At the r2SCAN ΔSCF level, an Al atom (bonded to 5 O at 1.84 to 1.94 Å and 1 N at 2.11 Å; 2.0 Å into the amorphous Al2O3 from the electrode's outer plane) in a stack of amorphous Al2O3 sandwiched between TiN(001) electrodes with 5.2 additional O atoms/nm² (remark: atoms' shifts narrowly missed their lab check; one small model of the interface; the stack has a lower, rebuilt form; the shift's zero is unsure by a few tenths of an eV; the frozen core made Al's shifts 12% off in test molecules) shows an Al 2p core-level shift with respect to the mean binding energy in a-Al2O3 3–5.5 Å from the metal of -0.01 eV.
According to HSE06 ΔSCF on r2SCAN geometries, a vacancy of Al in wurtzite AlN (P63mc) (charge -3, atom: Al with 4 N at 1.78 to 1.92 Å, 3.1 Å from the defect) (remark: such values missed their lab check, which had only other elements) has a ΔEB(Al 2p) relative to the perfect crystal of -1.76 eV.
At the PBEsol ΔSCF on r2SCAN geometries level, an Al atom (bonded to 3 O at 1.74 to 1.78 Å and 1 Pt at 2.45 Å; 2.1 Å into the amorphous Al2O3 from the electrode's outer plane) in a stack of a-Al2O3 with Pt(111) top and bottom electrodes (remark: atoms' shifts narrowly missed their lab check; one small model of the interface; the shift's zero is unsure by a few tenths of an eV; the frozen core made Al's shifts 12% off in test molecules) shows an Al 2p core-level shift with respect to the mean binding energy in a-Al2O3 3–5.5 Å from the metal of -0.90 eV, an initial-state shift of the aluminum 2p binding energy from its average in the amorphous Al2O3 at distances of 3 to 5.5 Å from the metal of -0.32 eV and a ΔBE(Al 2p) from final-state screening (vs. a-Al2O3 average at 3–5.5 Å from the metal) of -0.58 eV.
At the PBEsol ΔSCF on HSE06 geometries level, an Al atom (bonded to 3 O at 1.79 to 1.88 Å and 1 Al at 2.60 Å; 1.5 Å from the defect's centre; 4.3 Å into the amorphous Al2O3 from the interface) at an O vacancy (charge -2; 4.4 Å into the amorphous Al2O3 from the interface) in a stack of amorphous Al2O3 on amorphous SiO2 (remark: atoms' shifts narrowly missed their lab check; one small model of the interface; includes a wider rearrangement of the stack; the frozen core made Al's shifts 12% off in test molecules) shows an EB(Al 2p, with defect) − EB(Al 2p, same atom without defect) of -1.26 eV, an initial-state Al 2p binding energy shift relative to the same atom in the defect-free structure of -0.58 eV and a core-hole screening contribution to the Al 2p shift with respect to the same atom in the absence of the defect of -0.68 eV.
At the r2SCAN ΔSCF level, an Al atom (bonded to 4 O at 1.74 to 1.79 Å; 3.6 Å into the amorphous Al2O3 from the electrode's outer plane) in a stack of amorphous Al2O3 sandwiched between TaN(001) electrodes with 4.8 additional O atoms/nm² (remark: atoms' shifts narrowly missed their lab check; one small model of the interface; the stack has a lower, rebuilt form; the shift's zero is unsure by a few tenths of an eV; the frozen core made Al's shifts 12% off in test molecules) shows an Al 2p core-level shift with respect to the mean binding energy in a-Al2O3 3–5.5 Å from the metal of -0.53 eV.
According to PBEsol ΔSCF on r2SCAN geometries, a vacancy of La in rhombohedral LaAlO3 (R-3c) (charge -3, atom: Al with 6 O at 1.86 to 1.94 Å, 3.2 Å from the defect) (remark: such values missed their lab check, which had only other elements) has a ΔEB(Al 2p) relative to the perfect crystal of -0.29 eV.
According to PBEsol ΔSCF on r2SCAN geometries, the Ag_Al defect in corundum (aluminum(III) oxide) (charge -2, atom: Al with 6 O at 1.87 to 1.95 Å, 3.0 Å from the defect) (remark: such values missed their lab check, which had only other elements) has a ΔEB(Al 2p) relative to the perfect crystal of -1.17 eV.
At the r2SCAN ΔSCF level, an Al atom (bonded to 3 O at 1.76 to 1.81 Å and 1 N at 1.87 Å; bonded to the added N; 3.1 Å into the amorphous Al2O3 from the electrode's outer plane) at interstitial N (1.3 Å outside the electrode's outer plane) in a stack of a-Al2O3 between two Mo(110) contacts (6.2 extra O/nm²) (remark: atoms' shifts narrowly missed their lab check; one small model of the interface; the stack has a lower, rebuilt form; includes a wider rearrangement of the stack; the frozen core made Al's shifts 12% off in test molecules) shows an EB(Al 2p, with defect) − EB(Al 2p, same atom without defect) of -0.86 eV.